Calculated properties

With r2SCAN+rVV10, we obtain for a lone tantalum adatom on otherwise adsorbate-free β-Si3N4(0001) (unreacted with the surface) (remark: this method missed its lab check; the intact adatom is only metastable; the surface is metastable, as it has a lower form) a −E_ads, relative to the free atom (positive for stable adsorption) of 8.34 eV.